{"compound": "In-Zn-O in the amorphous phase (In:Zn at. ratio 1:2)", "system": "Zn atom (bonded to 3 O and 1 H; to 5 O without the defect; 1.71 Å from the defect) at an O vacancy holding one H (charge -1; as H on metal; the missing O was bonded to 1 In and 3 Zn; nearest metals Zn at 1.9 Å, Zn at 2.1 Å, In at 2.3 Å, Zn at 2.4 Å and Zn at 2.8 Å)", "method": "HSE06 on r²SCAN geometries", "remark": "such values missed their lab check; a learned potential made the glass; it may ionize in a larger cell; metals trap two of the electrons, and in HSE06 such forms are almost never as stable as charge +1", "zinc-67 quadrupolar coupling C_Q [MHz]": -19.6}
{"compound": "In-Zn-O in the amorphous phase (In:Zn at. ratio 1:5)", "system": "Zn atom (bonded to 4 O and 1 H; to 4 O without the defect; 1.78 Å from the defect) at an O vacancy with one H 2.7 Å away (charge -1; as H on metal; the missing O was bonded to 4 Zn; the metals nearest to the vacant site are Zn at 1.6 Å, Zn at 1.7 Å, Zn at 1.7 Å, Zn at 2.8 Å and Zn at 3.1 Å)", "method": "LAK on r²SCAN geometries", "remark": "such values missed their lab check; a learned potential made the glass; metals trap two of the electrons, and in HSE06 such forms are almost never as stable as charge +1", "zinc-67 quadrupolar coupling C_Q [MHz]": 8.1}
{"compound": "Ga-Zn-O in the amorphous phase (Ga:Zn at. ratio 1:2)", "system": "Zn atom (bonded to 4 O; 3.31 Å from the defect) at an O vacancy (charge 0; the missing O was bonded to 1 Ga and 3 Zn; nearest metals Ga at 1.4 Å, Zn at 1.6 Å, Zn at 2.2 Å, Zn at 2.3 Å and Zn at 3.2 Å)", "method": "DFT-r2SCAN", "remark": "such values missed their lab check; a learned potential made the glass; the sign means little, as η is near 1", "zinc-67 quadrupolar coupling C_Q [MHz]": -31.6, "EFG asymmetry parameter η": 0.98}
{"compound": "Ga-Zn-O in the amorphous phase (Ga:Zn at. ratio 1:5)", "system": "Zn atom (bonded to 4 O; 2.58 Å from the defect) at an O vacancy holding two H (charge +2; as one H on metal and a hydroxyl; the missing O was bonded to 1 Ga and 3 Zn; nearest metals Ga at 1.8 Å, Zn at 1.9 Å, Zn at 2.5 Å, Ga at 3.2 Å and Zn at 3.2 Å)", "method": "HSE06 on r²SCAN geometries", "remark": "such values missed their lab check; a learned potential made the glass", "zinc-67 quadrupolar coupling C_Q [MHz]": 17.6}
{"compound": "Ga-Zn-O in the amorphous phase (Ga:Zn at. ratio 2:1)", "system": "Zn atom (bonded to 4 O; 3.94 Å from the defect) at interstitial H (charge -1; as a hydroxyl; nearest metals Zn at 2.3 Å, Ga at 2.4 Å, Ga at 2.5 Å, Zn at 2.6 Å and Ga at 3.3 Å)", "method": "LAK on r²SCAN geometries", "remark": "such values missed their lab check; a learned potential made the glass; it may ionize in a larger cell; metals trap two of the electrons; the sign means little, as η is near 1", "zinc-67 quadrupolar coupling C_Q [MHz]": 8.6}
{"compound": "In-Ga-Zn oxide (amorphous, 1:3:6 metal atomic ratio)", "system": "Zn atom (bonded to 4 O; 3.46 Å from the defect) at an O vacancy (charge 0; the missing O was bonded to 1 Ga and 3 Zn; nearest metals Ga at 1.4 Å, Zn at 1.7 Å, Zn at 1.8 Å, Zn at 2.5 Å and Zn at 3.5 Å)", "method": "DFT-r2SCAN", "remark": "such values missed their lab check; a learned potential made the glass", "zinc-67 quadrupolar coupling C_Q [MHz]": 18.3, "EFG asymmetry parameter η": 0.70}
{"compound": "Ga-Zn-O in the amorphous phase (Ga:Zn at. ratio 1:1)", "system": "Zn atom (bonded to 4 O; 3.98 Å from the defect) at an O vacancy holding one H (charge +1; as H on metal; the missing O was bonded to 1 Ga and 3 Zn; nearest metals Zn at 1.9 Å, Zn at 1.9 Å, Ga at 2.0 Å, Zn at 2.4 Å and Zn at 3.7 Å)", "method": "DFT-r2SCAN", "remark": "such values missed their lab check; a learned potential made the glass", "zinc-67 quadrupolar coupling C_Q [MHz]": 23.5, "EFG asymmetry parameter η": 0.29}
{"compound": "In-Zn-O in the amorphous phase (In:Zn at. ratio 5:1)", "system": "Zn atom (bonded to 5 O at 1.98 to 2.49 Å), sample 7, generated by quenching, no defect introduced", "method": "LAK on r²SCAN geometries", "remark": "such values missed their lab check; a learned potential made the glass", "zinc-67 quadrupolar coupling C_Q [MHz]": -17.2}
{"compound": "amorphous In-Zn oxide (In:Zn = 1:3)", "system": "Zn atom (with a share of the trapped electrons; neighbours O at 1.91, 2.03 and 2.17 Å; nearest metal Zn at 2.55 Å; 1.9 Å from the defect) at an O vacancy holding one H (charge -1; as H on metal; the missing O was bonded to 1 In and 3 Zn; nearest metals Zn at 1.9 Å, Zn at 2.1 Å, Zn at 2.1 Å, In at 2.2 Å and Zn at 3.1 Å)", "method": "HSE06 on r²SCAN geometries", "remark": "such values missed their lab check; a learned potential made the glass; it may ionize in a larger cell; metals trap two of the electrons, and in HSE06 such forms are almost never as stable as charge +1", "zinc-67 quadrupolar coupling C_Q [MHz]": -25.5, "EFG asymmetry parameter η": 0.72}
{"compound": "In-Ga-Zn oxide (amorphous, 2:1:3 metal atomic ratio)", "system": "Zn atom (bonded to 5 O; 2.41 Å from the defect) at interstitial H (charge -1; as a hydroxyl; nearest metals Zn at 2.4 Å, Ga at 2.4 Å, In at 2.6 Å, In at 2.8 Å and Zn at 3.0 Å)", "method": "HSE06 on r²SCAN geometries", "remark": "such values missed their lab check; a learned potential made the glass; metals trap two of the electrons, and in HSE06 such forms are almost never as stable as charge +1; the sign means little, as η is near 1", "zinc-67 quadrupolar coupling C_Q [MHz]": -26.1}
{"compound": "In-Zn-O in the amorphous phase (In:Zn at. ratio 1:1)", "system": "Zn atom (bonded to 6 O; 3.74 Å from the defect) at an O vacancy with one H 2.3 Å away (charge -1; as H on metal; the missing O was bonded to 1 In and 3 Zn; the metals nearest to the vacant site are In at 1.9 Å, Zn at 2.0 Å, Zn at 2.2 Å, Zn at 2.2 Å and In at 3.0 Å)", "method": "HSE06 on r²SCAN geometries", "remark": "such values missed their lab check; a learned potential made the glass; it may ionize in a larger cell; metals trap two of the electrons, and in HSE06 such forms are almost never as stable as charge +1", "zinc-67 quadrupolar coupling C_Q [MHz]": 10.8}